formula, case, functional, remark, "A_iso(181Ta) of the atom with the highest spin population, q = 0 [MHz]"
near-interface Ta_Hf in an a-HfO2/a-SiO2 stack, "7-coordinated site (all O) in amorphous HfO2, 0.1 Å away from interface 2", HSE06, one site in one model; this method missed its lab check, 206.8